Calculated properties

Q: What does BLYP give for the (11-20) facet of Fe-Co-Ni compound FeCo2Ni (R3m, #160) (3.7 Å film) (remark: doubtful: it includes the strain energy of another functional's geometry)?
A: The surface formation energy is 2.07 J m⁻².

Task: estimate the LDA result for the (100) surface of AgCu2PSe4 (I-42m) (5.7 Å film) (remark: doubtful: it includes the strain energy of another functional's geometry).
Answer: surface formation energy 0.61 J m⁻²

Q: What does HSE06 give for Cd2 Hg2 S1 Te3 (11-20) (R3m, #160) (11.2 Å film) (remark: doubtful: it includes the strain energy of another functional's geometry)?
A: The surface formation energy is 0.14 J m⁻².

Q: What does LDA give for Be1 Sb2 Si1 (110) (I-42d, #122) (8.2 Å film) (remark: doubtful: it includes the strain energy of another functional's geometry)?
A: The surface formation energy is 0.98 J m⁻².

Task: estimate the PBEsol result for the (100) facet of magnesium mercury zinc sulfide Mg2HgZnS4 (I-42m, #121) (8.5 Å film).
Answer: surface formation energy 1.00 J m⁻²

Q: What does SevenNet-l3i5 (machine-learned potential) give for the (100) facet of niobium titanium carbide Nb2Ti3C5 (C2/m, #12) (8.9 Å film)?
A: The surface formation energy is 3.47 J m⁻².

Task: estimate the optB88-vdW result for CoSb2-type RhP2 (100) (5.3 Å film) (remark: doubtful: it includes the strain energy of another functional's geometry).
Answer: surface formation energy 1.33 J m⁻²

Q: What does r2SCAN give for the (110) surface of Co2AgAl3 (P4/mmm) (4.0 Å film) (remark: doubtful: it includes the strain energy of another functional's geometry)?
A: The surface formation energy is 1.74 J m⁻².

Q: What does PBEsol give for the (001) facet of Sr-Ir-In-Ga compound SrIrIn2Ga2 (Pmma, #51) (7.3 Å film)?
A: The surface formation energy is 0.88 J m⁻².

Task: estimate the MACE-MPA-0 (machine-learned potential) result for the (11-20) facet of tantalum molybdenum nitride TaMoN2 (P-3m1, #164) (5.7 Å film).
Answer: surface formation energy 1.87 J m⁻²

Task: estimate the LDA result for the (11-20) surface of Sn4SbP2 (R-3m) (10.2 Å film) (remark: doubtful: it includes the strain energy of another functional's geometry).
Answer: surface formation energy 0.64 J m⁻²

Q: What does mBEEF give for L10 FeNi (110) (5.2 Å film) (remark: doubtful: it includes the strain energy of another functional's geometry)?
A: The surface formation energy is 2.36 J m⁻².

Q: What does r²SCAN+D3(BJ)-ATM give for the (010) surface of RbHgF2Br (P21/m) (4.8 Å film)?
A: The surface formation energy is 0.22 J m⁻².

Task: estimate the r2SCAN result for the (0001) surface of Ru2Co (P-3m1) (18.9 Å film) (remark: doubtful).
Answer: surface formation energy 2.53 J m⁻²

Q: What does HSE06 give for the (001) surface of YNiAl3 (Pnma) (5.3 Å film) (remark: doubtful: it includes the strain energy of another functional's geometry)?
A: The surface formation energy is 1.74 J m⁻².

Q: What does HISS+SOC give for the (110) surface of Ta3Mn (P4/mmm) (4.4 Å film) (remark: doubtful: it includes the strain energy of another functional's geometry)?
A: The surface formation energy is 3.30 J m⁻².